Computed values

Q: What does r2SCAN-D4//PBE0-D3(BJ) give for gaseous [MnI2]2 (remark: a ground state's spin is unsure)?
A: The energy of the undecet relative to the singlet is 12.7 kJ/mol.